Relaxed structures from a DFT study of these cases:
- the reaction Ga(CH3)* + Cl* + CH4(g) → Ga(CH3)2* + HCl(g) at a top Ga atom (originally bonded to 3 N and 2 Cl) on GaN(0001), with three Cl for every four top Ga atoms
- a top Ga atom (originally bonded to 3 N and 2 Cl) carrying 1 CH3 (the surface has 1 Cl fewer) on GaN(0001), with three Cl for every four top Ga atoms
- a top Ga atom (originally bonded to 3 N and 2 Cl) carrying 2 CH3 (the surface has 2 Cl fewer) on GaN(0001), with three Cl for every four top Ga atoms

They can include metastable forms and reference structures, such as a clean host or a free molecule. Learned potentials proposed many of the starting structures, and made any amorphous part.

A slab (C2Cl7Ga48H15N48), relaxed in r2SCAN+rVV10 with the first 57 atoms held:
120
Lattice="11.0056 0 0 -5.5028 9.5311 0 0 0 32.5" pbc="T T F"
H 1.829 0.009 6
H -0.906 1.589 6
H 1.829 3.167 6
H 7.332 3.187 6
H 4.597 4.766 6
H 7.332 6.345 6
H 1.829 6.364 6
H -0.906 7.943 6
H 1.829 9.522 6
N 7.339 0.003 7.02
N 4.586 1.589 6.954
N 10.085 1.589 7.02
N 1.836 3.18 7.02
N 7.339 3.174 7.02
N -0.917 4.766 6.954
N 4.582 4.766 7.02
N -3.667 6.357 7.02
N 1.836 6.351 7.02
N -0.921 7.943 7.02
N 4.586 7.943 6.954
N -3.667 9.528 7.02
Ga 3.708 0.068 7.603
Ga 0.917 1.589 7.639
Ga 6.341 1.589 7.603
Ga 3.708 3.109 7.603
Ga -1.795 3.245 7.603
Ga 0.838 4.766 7.603
Ga 6.42 4.766 7.639
Ga -1.795 6.286 7.603
Ga 3.708 6.422 7.603
Ga 0.917 7.943 7.639
Ga 6.341 7.943 7.603
Ga 3.708 9.463 7.603
N 3.668 0 9.56
N 9.171 0 9.56
N 0.917 1.589 9.56
N 6.42 1.589 9.56
N -1.834 3.177 9.56
N 3.668 3.177 9.56
N 0.917 4.766 9.56
N 6.42 4.766 9.56
N -1.834 6.354 9.56
N 3.668 6.354 9.56
N -4.586 7.943 9.56
N 0.917 7.943 9.56
Ga 1.834 0 10.198
Ga 7.337 0 10.198
Ga -0.917 1.589 10.198
Ga 4.586 1.589 10.198
Ga 1.834 3.177 10.198
Ga 7.337 3.177 10.198
Ga -0.917 4.766 10.198
Ga 4.586 4.766 10.198
Ga -3.669 6.354 10.198
Ga 1.834 6.354 10.198
Ga -0.917 7.943 10.198
Ga 4.586 7.943 10.198
N 1.849 0.01 12.117
N 10.083 1.577 12.147
N 1.842 3.182 12.138
N 7.321 3.169 12.116
N -0.932 4.769 12.145
N 4.578 4.762 12.137
N -3.656 6.353 12.147
N 1.826 6.368 12.132
N 4.59 7.957 12.145
N 4.584 1.592 12.154
N -0.911 7.932 12.162
N 1.841 9.52 12.162
Ga 0.931 1.584 12.733
Ga 9.141 3.169 12.742
Ga 0.915 4.775 12.739
Ga 6.417 4.751 12.733
Ga 3.662 6.36 12.739
Ga -4.564 7.964 12.742
Ga -1.83 6.357 12.818
Ga 0.914 7.948 12.815
Ga 3.665 9.53 12.818
Ga 3.683 0.016 12.865
Ga 6.399 1.583 12.865
Ga 3.682 3.155 12.875
N 0.939 1.596 14.672
N 6.552 1.581 14.731
N 9.152 3.164 14.673
N 0.876 4.816 14.679
N 6.404 4.75 14.672
N 3.645 6.416 14.678
N -4.566 7.952 14.673
N -1.896 9.412 14.732
N 3.587 3.321 14.801
N 0.921 7.937 14.8
N -1.858 6.287 14.878
N 3.739 9.519 14.879
Ga 1.802 3.214 15.216
Ga 4.571 4.815 15.22
Ga 1.879 0.022 15.345
Ga -0.865 1.647 15.272
Ga 7.293 3.149 15.345
Ga -0.912 4.675 15.306
Ga 7.262 6.338 15.267
Ga 4.66 7.894 15.307
Ga 7.315 0.04 15.362
Ga 1.839 6.344 15.362
Ga -0.941 7.982 15.362
H 4.577 1.608 16.637
Cl -0.069 3.204 17.133
Cl 5.505 6.419 17.132
Cl 1.247 0.043 17.467
Cl 7.585 3.704 17.468
Cl 2.086 5.913 17.498
Cl 7.554 0.01 17.639
Cl -1.038 7.76 17.639
C 4.498 1.733 17.719
H 3.445 1.765 18.006
H 4.983 2.665 18.015
Ga 5.344 0.274 18.657
H 0.755 8.21 20.374
C 0.215 9.153 20.438
H 6.325 0.345 20.983
H -0.717 8.995 20.982

A slab (C2Cl7Ga48H15N48), relaxed in r2SCAN+rVV10 with the first 57 atoms held:
120
Lattice="11.0056 0 0 -5.5028 9.5311 0 0 0 32.5" pbc="T T F"
H 1.829 0.009 6
H -0.906 1.589 6
H 1.829 3.167 6
H 7.332 3.187 6
H 4.597 4.766 6
H 7.332 6.345 6
H 1.829 6.364 6
H -0.906 7.943 6
H 1.829 9.522 6
N 7.339 0.003 7.02
N 4.586 1.589 6.954
N 10.085 1.589 7.02
N 1.836 3.18 7.02
N 7.339 3.174 7.02
N -0.917 4.766 6.954
N 4.582 4.766 7.02
N -3.667 6.357 7.02
N 1.836 6.351 7.02
N -0.921 7.943 7.02
N 4.586 7.943 6.954
N -3.667 9.528 7.02
Ga 3.708 0.068 7.603
Ga 0.917 1.589 7.639
Ga 6.341 1.589 7.603
Ga 3.708 3.109 7.603
Ga -1.795 3.245 7.603
Ga 0.838 4.766 7.603
Ga 6.42 4.766 7.639
Ga -1.795 6.286 7.603
Ga 3.708 6.422 7.603
Ga 0.917 7.943 7.639
Ga 6.341 7.943 7.603
Ga 3.708 9.463 7.603
N 3.668 0 9.56
N 9.171 0 9.56
N 0.917 1.589 9.56
N 6.42 1.589 9.56
N -1.834 3.177 9.56
N 3.668 3.177 9.56
N 0.917 4.766 9.56
N 6.42 4.766 9.56
N -1.834 6.354 9.56
N 3.668 6.354 9.56
N -4.586 7.943 9.56
N 0.917 7.943 9.56
Ga 1.834 0 10.198
Ga 7.337 0 10.198
Ga -0.917 1.589 10.198
Ga 4.586 1.589 10.198
Ga 1.834 3.177 10.198
Ga 7.337 3.177 10.198
Ga -0.917 4.766 10.198
Ga 4.586 4.766 10.198
Ga -3.669 6.354 10.198
Ga 1.834 6.354 10.198
Ga -0.917 7.943 10.198
Ga 4.586 7.943 10.198
N 7.318 0.012 12.119
N -0.922 1.597 12.149
N 1.848 3.164 12.12
N -0.915 4.748 12.146
N 7.328 6.341 12.134
N 1.845 6.353 12.143
N -0.921 7.941 12.137
N 4.573 7.943 12.142
N -3.655 9.526 12.142
N 4.579 1.591 12.153
N 7.343 3.195 12.16
N 4.592 4.775 12.157
Ga 9.142 0.006 12.743
Ga 0.931 1.591 12.739
Ga 0.938 4.741 12.738
Ga -1.842 6.345 12.742
Ga 6.418 7.934 12.739
Ga 0.916 7.954 12.729
Ga 9.165 3.173 12.818
Ga 6.409 4.765 12.825
Ga 3.675 6.351 12.813
Ga 3.695 0.018 12.871
Ga 6.392 1.608 12.85
Ga 3.682 3.17 12.882
N 9.14 0.01 14.683
N 0.939 1.566 14.685
N 6.53 1.619 14.721
N 3.601 3.318 14.745
N 0.933 4.753 14.671
N -1.856 6.282 14.683
N 6.382 7.899 14.684
N 0.912 7.957 14.676
N 6.415 4.781 14.805
N 3.645 6.431 14.83
N -1.885 9.375 14.797
N -1.769 3.174 14.874
Ga 1.777 6.354 15.245
Ga -0.922 7.871 15.246
Ga -3.671 9.488 15.18
Ga 7.278 0.046 15.273
Ga -0.865 1.521 15.303
Ga -0.846 4.795 15.289
Ga 4.593 8.021 15.308
Ga 1.877 3.151 15.359
Ga 7.305 3.155 15.355
Ga 4.55 4.742 15.439
Ga -3.665 6.364 15.372
H 4.55 1.553 16.656
Cl 0.043 6.374 17.129
Cl 5.284 9.469 17.165
Cl 1.082 3.127 17.431
Cl -3.355 6.872 17.483
Cl 1.89 9.241 17.545
Cl 7.546 3.213 17.639
Cl 4.391 5.124 17.598
C 4.438 1.445 17.737
H 3.982 0.475 17.96
H 3.786 2.233 18.116
Ga 6.138 1.521 18.64
H 7.987 1.438 20.359
C 6.9 1.463 20.416
H 6.552 0.574 20.944
H 6.595 2.345 20.979

A slab (C2Cl7Ga48H15N48), relaxed in r2SCAN+rVV10 with the first 57 atoms held:
120
Lattice="11.0056 0 0 -5.5028 9.5311 0 0 0 32.5" pbc="T T F"
H 1.829 0.009 6
H -0.906 1.589 6
H 1.829 3.167 6
H 7.332 3.187 6
H 4.597 4.766 6
H 7.332 6.345 6
H 1.829 6.364 6
H -0.906 7.943 6
H 1.829 9.522 6
N 7.339 0.003 7.02
N 4.586 1.589 6.954
N 10.085 1.589 7.02
N 1.836 3.18 7.02
N 7.339 3.174 7.02
N -0.917 4.766 6.954
N 4.582 4.766 7.02
N -3.667 6.357 7.02
N 1.836 6.351 7.02
N -0.921 7.943 7.02
N 4.586 7.943 6.954
N -3.667 9.528 7.02
Ga 3.708 0.068 7.603
Ga 0.917 1.589 7.639
Ga 6.341 1.589 7.603
Ga 3.708 3.109 7.603
Ga -1.795 3.245 7.603
Ga 0.838 4.766 7.603
Ga 6.42 4.766 7.639
Ga -1.795 6.286 7.603
Ga 3.708 6.422 7.603
Ga 0.917 7.943 7.639
Ga 6.341 7.943 7.603
Ga 3.708 9.463 7.603
N 3.668 0 9.56
N 9.171 0 9.56
N 0.917 1.589 9.56
N 6.42 1.589 9.56
N -1.834 3.177 9.56
N 3.668 3.177 9.56
N 0.917 4.766 9.56
N 6.42 4.766 9.56
N -1.834 6.354 9.56
N 3.668 6.354 9.56
N -4.586 7.943 9.56
N 0.917 7.943 9.56
Ga 1.834 0 10.198
Ga 7.337 0 10.198
Ga -0.917 1.589 10.198
Ga 4.586 1.589 10.198
Ga 1.834 3.177 10.198
Ga 7.337 3.177 10.198
Ga -0.917 4.766 10.198
Ga 4.586 4.766 10.198
Ga -3.669 6.354 10.198
Ga 1.834 6.354 10.198
Ga -0.917 7.943 10.198
Ga 4.586 7.943 10.198
N 1.85 0.01 12.116
N 10.083 1.577 12.147
N 1.842 3.182 12.137
N 7.321 3.169 12.116
N -0.932 4.769 12.145
N 4.578 4.761 12.138
N -3.656 6.353 12.146
N 1.826 6.368 12.131
N 4.59 7.957 12.145
N 4.583 1.593 12.155
N -0.91 7.931 12.161
N 1.84 9.52 12.161
Ga 0.932 1.584 12.734
Ga 9.142 3.169 12.743
Ga 0.916 4.774 12.74
Ga 6.416 4.751 12.734
Ga 3.662 6.359 12.739
Ga -4.564 7.964 12.742
Ga -1.831 6.357 12.817
Ga 0.914 7.948 12.815
Ga 3.664 9.529 12.817
Ga 3.684 0.016 12.866
Ga 6.399 1.584 12.865
Ga 3.68 3.155 12.88
N 0.94 1.594 14.672
N 6.554 1.582 14.732
N 9.155 3.164 14.674
N 6.403 4.749 14.672
N 0.876 4.817 14.677
N 3.645 6.416 14.678
N -4.566 7.951 14.674
N -1.895 9.412 14.732
N 3.583 3.323 14.806
N 0.92 7.937 14.799
N -1.859 6.287 14.878
N 3.739 9.518 14.876
Ga 1.798 3.215 15.228
Ga 4.57 4.815 15.226
Ga 1.88 0.022 15.346
Ga -0.864 1.645 15.266
Ga 7.296 3.149 15.346
Ga -0.912 4.677 15.305
Ga 7.261 6.337 15.268
Ga 4.66 7.893 15.304
Ga 7.316 0.04 15.36
Ga 1.84 6.345 15.362
Ga -0.94 7.981 15.362
H 4.601 1.618 16.651
Cl -0.047 3.207 17.129
Cl 5.507 6.41 17.13
Cl 1.25 0.04 17.467
Cl 7.6 3.709 17.466
Cl 2.093 5.913 17.496
Cl 7.561 0.005 17.638
Cl -1.034 7.754 17.64
C 4.51 1.724 17.735
H 3.454 1.745 18.01
H 4.986 2.655 18.051
Ga 5.358 0.258 18.661
H 0.764 8.183 20.373
C 0.237 9.134 20.439
H 6.362 0.318 20.977
H -0.69 8.989 20.994

A slab (C2Cl7Ga48H15N48), relaxed in r2SCAN+rVV10 with the first 57 atoms held:
120
Lattice="11.0056 0 0 -5.5028 9.5311 0 0 0 32.5" pbc="T T F"
H 1.829 0.009 6
H -0.906 1.589 6
H 1.829 3.167 6
H 7.332 3.187 6
H 4.597 4.766 6
H 7.332 6.345 6
H 1.829 6.364 6
H -0.906 7.943 6
H 1.829 9.522 6
N 7.339 0.003 7.02
N 4.586 1.589 6.954
N 10.085 1.589 7.02
N 1.836 3.18 7.02
N 7.339 3.174 7.02
N -0.917 4.766 6.954
N 4.582 4.766 7.02
N -3.667 6.357 7.02
N 1.836 6.351 7.02
N -0.921 7.943 7.02
N 4.586 7.943 6.954
N -3.667 9.528 7.02
Ga 3.708 0.068 7.603
Ga 0.917 1.589 7.639
Ga 6.341 1.589 7.603
Ga 3.708 3.109 7.603
Ga -1.795 3.245 7.603
Ga 0.838 4.766 7.603
Ga 6.42 4.766 7.639
Ga -1.795 6.286 7.603
Ga 3.708 6.422 7.603
Ga 0.917 7.943 7.639
Ga 6.341 7.943 7.603
Ga 3.708 9.463 7.603
N 3.668 0 9.56
N 9.171 0 9.56
N 0.917 1.589 9.56
N 6.42 1.589 9.56
N -1.834 3.177 9.56
N 3.668 3.177 9.56
N 0.917 4.766 9.56
N 6.42 4.766 9.56
N -1.834 6.354 9.56
N 3.668 6.354 9.56
N -4.586 7.943 9.56
N 0.917 7.943 9.56
Ga 1.834 0 10.198
Ga 7.337 0 10.198
Ga -0.917 1.589 10.198
Ga 4.586 1.589 10.198
Ga 1.834 3.177 10.198
Ga 7.337 3.177 10.198
Ga -0.917 4.766 10.198
Ga 4.586 4.766 10.198
Ga -3.669 6.354 10.198
Ga 1.834 6.354 10.198
Ga -0.917 7.943 10.198
Ga 4.586 7.943 10.198
N 7.318 0.012 12.119
N -0.922 1.596 12.148
N 1.848 3.164 12.12
N -0.915 4.748 12.146
N 7.329 6.341 12.134
N 1.846 6.353 12.142
N -0.921 7.941 12.137
N 4.573 7.942 12.142
N -3.656 9.526 12.142
N 4.578 1.591 12.153
N 7.343 3.196 12.159
N 4.592 4.776 12.157
Ga 9.142 0.006 12.743
Ga 0.931 1.59 12.739
Ga 0.939 4.742 12.738
Ga -1.842 6.345 12.742
Ga 6.418 7.934 12.739
Ga 0.917 7.954 12.729
Ga 6.392 1.608 12.85
Ga 9.165 3.172 12.816
Ga 6.409 4.765 12.825
Ga 3.675 6.351 12.816
Ga 3.695 0.018 12.871
Ga 3.682 3.17 12.882
N 9.139 0.009 14.681
N 0.939 1.566 14.687
N 6.529 1.62 14.72
N 3.602 3.317 14.746
N 0.933 4.752 14.672
N -1.855 6.282 14.683
N 6.381 7.9 14.685
N 0.912 7.957 14.675
N 6.415 4.782 14.804
N 3.643 6.431 14.835
N -1.885 9.374 14.796
N -1.77 3.172 14.871
Ga -0.921 7.87 15.247
Ga -3.67 9.487 15.18
Ga 7.278 0.047 15.271
Ga -0.864 1.52 15.303
Ga -0.847 4.792 15.281
Ga 1.775 6.355 15.251
Ga 4.592 8.022 15.311
Ga 1.879 3.15 15.359
Ga 7.306 3.154 15.354
Ga 4.551 4.741 15.441
Ga -3.665 6.365 15.372
H 4.551 1.552 16.661
Cl 0.053 6.382 17.129
Cl 5.275 9.468 17.166
Cl 1.089 3.12 17.432
Cl -3.352 6.877 17.482
Cl 1.89 9.242 17.544
Cl 7.546 3.217 17.637
Cl 4.395 5.118 17.6
C 4.442 1.435 17.741
H 4 0.456 17.957
H 3.78 2.211 18.127
Ga 6.144 1.522 18.641
H 8.002 1.433 20.348
C 6.915 1.468 20.413
H 6.562 0.587 20.949
H 6.622 2.358 20.971
